Calculations on Sr9As4S15 in R3m with r2SCAN+rVV10 shifted to the HSE06 gap yield a refractive index in the long-wavelength limit of 2.31, an ε∞ of 5.33, a refractive index at a wavelength of 589 nm of 2.45, a birefringence in the long-wavelength limit of 0.058, a birefringence Δn at 589 nm of 0.040 and a V-number of 10. With r2SCAN+rVV10 shifted to the HSE06 gap, we obtain for C₆H₇ClCoN₂O₃ in P2₁/c a refractive index in the long-wavelength limit of 1.79, an ε∞ of 3.19, a refractive index at a wavelength of 589 nm of 1.85, a birefringence in the long-wavelength limit of 0.233, a birefringence Δn at 589 nm of 0.294 and a V-number of 13. Calculations on Zr₅Mg₂O₁₂ in P-1 with r2SCAN shifted to the HSE06 gap yield a refractive index in the long-wavelength limit of 2.02, an ε∞ of 4.09, a refractive index at a wavelength of 589 nm of 2.06, a birefringence in the long-wavelength limit of 0.050, a birefringence Δn at 589 nm of 0.054 and a V-number of 42. Calculations on BiPbAgCl₆ in P-31c with r2SCAN+rVV10 shifted to the HSE06 gap yield a refractive index in the long-wavelength limit of 2.07, an ε∞ of 4.30, a refractive index at a wavelength of 589 nm of 2.16, a birefringence in the long-wavelength limit of 0.015, a birefringence Δn at 589 nm of 0.014 and a V-number of 16. With r2SCAN+rVV10 shifted to the HSE06 gap, we obtain for Sc₂CeCs₂Se₆ in C2/m a refractive index in the long-wavelength limit of 2.38, an ε∞ of 5.66, a refractive index at a wavelength of 589 nm of 2.69, a birefringence in the long-wavelength limit of 0.245, a birefringence Δn at 589 nm of 0.491 and a photon energy at which the direct absorption coefficient reaches 1 μm⁻¹ of 2.33 eV. Calculations on Zn₂HgSrF₈ in I-4 with r2SCAN shifted to the HSE06 gap yield a refractive index in the long-wavelength limit of 1.55, an ε∞ of 2.40, a refractive index at a wavelength of 589 nm of 1.56, a birefringence in the long-wavelength limit of 0.003, a birefringence Δn at 589 nm of 0.003 and a V-number of 58. Calculations on 12R-PbI₂ with r2SCAN+rVV10 shifted to the HSE06 gap yield a refractive index in the long-wavelength limit of 2.46, an ε∞ of 6.04, a refractive index at a wavelength of 589 nm of 2.65, a birefringence in the long-wavelength limit of 0.040, a birefringence Δn at 589 nm of 0.057 and a V-number of 9.8. As measured, PbI2 (2H, P-3m1) has an electronic permittivity of 6.1 (in the basal plane). As measured, PbI2 (P-3m1) has a refractive index of 2.7. Calculations on kesterite SnBeCu₂Se₄ with r2SCAN shifted to the HSE06 gap yield a refractive index in the long-wavelength limit of 3.04, an ε∞ of 9.23, a refractive index at a wavelength of 589 nm of 4.08, a birefringence in the long-wavelength limit of 0.003, a birefringence Δn at 589 nm of 0.023 and a photon energy at which the direct absorption coefficient reaches 1 μm⁻¹ of 1.23 eV.